monoclinic Ca2VN3 (C2/c), (001)-oriented surface, 5.7 Å thick / DFT (PBEsol) / surface formation energy: 1.16 J/m2
cubic Co3Mn (Pm-3m), (111)-oriented surface, 3.9 Å thick / MEAM (force field) / surface formation energy: 1.72 J/m2
monoclinic Ba2BiTaO6 (C2/m), (010)-oriented surface, 12.2 Å thick / DFT (PBE) / surface formation energy: 0.57 J/m2
orthorhombic TiMo (Cmmm), (010)-oriented surface, 11.7 Å thick / DFT (PBE) / surface formation energy: 2.15 J/m2
tetragonal TaNbTe8 (P422), (100)-oriented surface, 6.5 Å thick / RPBE (remark: doubtful: it includes the strain energy of another functional's geometry) / surface formation energy: -0.06 J/m2
NaAlSi (P4/nmm), (100) surface, 16.4 Å film / PBE+D3(BJ) (remark: doubtful: it includes the strain energy of another functional's geometry) / surface formation energy: 0.86 J/m2
EuCd2As2 (P-3m1), (0001) surface, 14.2 Å film / r2SCAN meta-GGA (remark: doubtful: it includes the strain energy of another functional's geometry) / surface formation energy: 0.52 J/m2
tetragonal WNi (P4/mmm), (110)-oriented surface, 9.3 Å thick / DFT (PBEsol) / surface formation energy: 3.11 J/m2